one Fe adatom at the A step of Pd(111), the step with a square microfacet
functional: RPBE
remark: the same calculation in r2SCAN+rVV10 missed its lab check on barriers; the adatom is metastable, as it's lower once it enters or rearranges the surface; the slab's magnetism may be an artefact
diffusion barrier for hops on the terrace above the step: 0.114 eV
step-edge diffusion barrier (hopping along the step's foot): 0.563 eV
E_hop for descent over the step (from the upper edge): 0.636 eV
step-edge (Ehrlich–Schwoebel) barrier for interlayer hopping, descent saddle minus terrace saddle: 0.631 eV
activation energy for step descent via the exchange mechanism, starting at the upper edge: 0.050 eV
EES (exchange), descent saddle relative to terrace saddle: 0.046 eV

one Rh adatom at the A step of Hf(0001), the step with a square microfacet
functional: RPBE
remark: the same calculation in r2SCAN+rVV10 missed its lab check on barriers; the slab's magnetism may be an artefact
diffusion barrier for hops on the terrace above the step: 0.366 eV
step-edge diffusion barrier (hopping along the step's foot): 0.715 eV
E_hop for descent over the step (from the upper edge): 1.032 eV
step-edge (Ehrlich–Schwoebel) barrier for interlayer hopping, descent saddle minus terrace saddle: 0.625 eV
activation energy for step descent via the exchange mechanism, starting at the upper edge: 0.928 eV
EES (exchange), descent saddle relative to terrace saddle: 0.521 eV

one Ta adatom at the A step of Rh(111), the step with a square microfacet
functional: r2SCAN+rVV10
remark: this method missed its lab check on barriers; the adatom is metastable, as it's lower once it enters or rearranges the surface; the slab's magnetism may be an artefact
diffusion barrier for hops on the terrace above the step: 0.400 eV
step-edge diffusion barrier (hopping along the step's foot): 0.690 eV
E_hop for descent over the step (from the upper edge): 1.323 eV
step-edge (Ehrlich–Schwoebel) barrier for interlayer hopping, descent saddle minus terrace saddle: 1.175 eV
activation energy for step descent via the exchange mechanism, starting at the upper edge: 0.244 eV
EES (exchange), descent saddle relative to terrace saddle: 0.096 eV

one Co adatom at the A step of Ru(0001), the step with a square microfacet
functional: RPBE
remark: the same calculation in r2SCAN+rVV10 missed its lab check on barriers
diffusion barrier for hops on the terrace above the step: 0.270 eV
step-edge diffusion barrier (hopping along the step's foot): 0.765 eV
E_hop for descent over the step (from the upper edge): 0.542 eV
step-edge (Ehrlich–Schwoebel) barrier for interlayer hopping, descent saddle minus terrace saddle: 0.411 eV
activation energy for step descent via the exchange mechanism, starting at the upper edge: 0.655 eV
EES (exchange), descent saddle relative to terrace saddle: 0.525 eV

adsorbed Co monomer at a type-B step (triangular microfacet) on Mg(0001)
functional: RPBE
remark: the same calculation in r2SCAN+rVV10 missed its lab check on barriers; the adatom is metastable, as it's lower once it enters or rearranges the surface
diffusion barrier for hops on the terrace above the step: 0.024 eV
step-edge diffusion barrier (hopping along the step's foot): 0.242 eV
E_hop for descent over the step (from the upper edge): 0.412 eV
step-edge (Ehrlich–Schwoebel) barrier for interlayer hopping, descent saddle minus terrace saddle: 0.287 eV
activation energy for step descent via the exchange mechanism, starting at the upper edge: 0.000 eV
EES (exchange), descent saddle relative to terrace saddle: -0.125 eV

single Ir adatom at a densely packed step edge of Nb(110)
functional: DFT-PBEsol
remark: the same calculation in r2SCAN+rVV10 missed its lab check on barriers; the adatom is metastable, as it's lower once it enters or rearranges the surface
diffusion barrier for hops on the terrace above the step: 0.571 eV
step-edge diffusion barrier (hopping along the step's foot): 0.572 eV
E_hop for descent over the step (from the upper edge): 1.549 eV
step-edge (Ehrlich–Schwoebel) barrier for interlayer hopping, descent saddle minus terrace saddle: 1.044 eV
activation energy for step descent via the exchange mechanism, starting at the upper edge: 0.393 eV
EES (exchange), descent saddle relative to terrace saddle: -0.112 eV